Simulation summary

Within r²SCAN, CrMg₂N₃ in Cmc2₁ is found to have a one-dimensional r.m.s. amplitude of vibration of magnesium atoms at 0 K of 0.053 angstrom, a one-dimensional r.m.s. amplitude of vibration of chromium atoms at 0 K of 0.036 angstrom and a one-dimensional r.m.s. amplitude of vibration of nitrogen atoms at 0 K of 0.054 angstrom.